Simulation summary

[r²SCAN+rVV10 on rev-vdW-DF2 geometries] uncoated TiN(100) substrate, ordered monolayer of the phosphonic acid C6H6F9O3P (R-PO(OH)2 → RPO3H* + ½ H2, R = 1H,1H,2H,2H-perfluorohexyl), areal density 2.8 nm⁻², 1-molecule supercell (remark: this kind of calculation missed its lab check; such changes were mostly too negative): ΔΦ = 0.61 eV
[r²SCAN+rVV10 on rev-vdW-DF2 geometries] bare Pt(111) surface, ordered monolayer of the alkyne C20H38 (R-C≡CH → RCC* + ½ H2, R = octadecyl), areal density 5 nm⁻², 1-molecule supercell (remark: this kind of calculation missed its lab check; such changes were mostly too negative): ΔΦ = -2.04 eV